Calculated properties

* gaseous BF3(NH3), name: amminetrifluoroboron: binary-encounter-Bethe (BEB) theory on Hartree-Fock orbitals with an ωB97M-V threshold (remark: this method missed its lab check; its ionization threshold is unsure) peak total electron-impact ionization cross section 6.95 Å²
* gaseous SnMe2Br, name: bromodimethyltin: binary-encounter-Bethe (BEB) theory on Hartree-Fock orbitals with an ωB97M-V threshold (remark: this method missed its lab check) peak total electron-impact ionization cross section 14.1 Å²
* gaseous SbMe2(NEt2), name: (diethylamido)dimethylantimony: binary-encounter-Bethe (BEB) theory on Hartree-Fock orbitals with an ωB97M-V threshold (remark: this method missed its lab check) peak total electron-impact ionization cross section 23.6 Å²
* gaseous ScH(OiPr)2, name: hydridodiisopropoxoscandium: binary-encounter-Bethe (BEB) theory on G0W0 levels//ωB97X-D3(BJ) (remark: not checked against measurements) peak total electron-impact ionization cross section 25.4 Å², electron energy at the peak of the ionization cross section 76 eV
* gaseous MnCp(CO)(OH2), name: aqua(carbonyl)(cyclopentadienyl)manganese: binary-encounter-Bethe (BEB) theory on Hartree-Fock orbitals with an ωB97M-V threshold (remark: not checked against measurements; a ground state's spin is unsure) peak total electron-impact ionization cross section 19.0 Å², electron energy at the peak of the ionization cross section 81 eV
* gaseous MoClBr2, name: dibromochloromolybdenum: binary-encounter-Bethe (BEB) theory on G0W0 levels//ωB97X-D3(BJ) (remark: not checked against measurements) peak total electron-impact ionization cross section 17.0 Å², electron energy at the peak of the ionization cross section 64 eV
* gaseous CFCl2Br, name: bromodichlorofluoromethane: binary-encounter-Bethe (BEB) theory on G0W0 levels//ωB97X-D3(BJ) (remark: this method missed its lab check) peak total electron-impact ionization cross section 13.1 Å²